Calculated properties

V2Se9 (C2/c, no. 15) (at 300 K) was studied in r2SCAN+rVV10, where its κ_lat (a axis) equals 2.1 W/m·K, its lattice thermal conductivity along [010] equals 0.42 W/m·K and its lattice thermal conductivity κl in the c direction equals 1.6 W/m·K.

Within DFT-r2SCAN, Sr3TeO6 (P2_1/c, no. 14) (at 300 K) is found to have a κ_lat of 2.1 W/m·K, a κ_lat without phonon-isotope scattering of 2.1 W/m·K, a κ_lat (grain size 100 nm) of 1.7 W/m·K, a lattice thermal diffusivity αL of 0.92 mm²/s, a volumetric specific heat at constant volume of 2.24 MJ/(m³ K) and an anharmonic phonon linewidth as a percentage of phonon frequency (weighted by heat capacity) of 3.2.

Within DFT-r2SCAN, Ti4Ge3Si (P2_1/m, no. 11) (at 600 K) (remark: metallic, and in good metals electrons carry most of the heat; by r2SCAN, their part is 24 W/(m K) at 300 K; the lattice part leaves out scattering by electrons, so may be too high) is found to have a κ_lat of 6.9 W/m·K, a κ_lat without phonon-isotope scattering of 7.0 W/m·K, a κ_lat (grain size 100 nm) of 5.1 W/m·K, a lattice thermal diffusivity αL of 2.7 mm²/s, a volumetric specific heat at constant volume of 2.58 MJ/(m³ K) and an anharmonic phonon linewidth as a percentage of phonon frequency (weighted by heat capacity) of 1.3.

Within DFT-r2SCAN, LaInPO (R-3m, no. 166) (at 300 K) is found to have a κ_lat (a axis) of 10 W/m·K, a lattice thermal conductivity along [010] of 10 W/m·K and a lattice thermal conductivity κl in the c direction of 6.7 W/m·K.